Simulation summary

In<sub>2</sub>S<sub>4</sub>Se in C2/m
functional: r2SCAN+D3(BJ)
volume: 24.5 Å^3/atom

CrN<sub>5</sub>Ti<sub>2</sub>Zr<sub>2</sub> (110) surface in I4mm, thickness t = 4.4 Å
functional: DFT-HSE06
remark: not the ground state; doubtful: it includes the strain energy of another functional's geometry
surface energy per unit area: 1.29 J/m²

Ir<sub>5</sub>PtW<sub>2</sub> in Amm2, silver dopant on an iridium site (site 2 of 3), substituted fraction x = 1/20
functional: DFT-r2SCAN
lattice parameter a: 4.428 Å
b lattice parameter: 5.538 Å
length of lattice vector c: 9.557 Å
⟨d⟩ from the doped site to its 12 NNs: 2.777 Å
relative variation of the volume per atom: 0.512 %

Nb<sub>3</sub>Se<sub>2</sub> in I4/mmm, two-dimensional crystal, 3-layer slab
functional: r2SCAN+D3(BJ)
remark: doubtful
energy of cleavage: 0.65 J/m²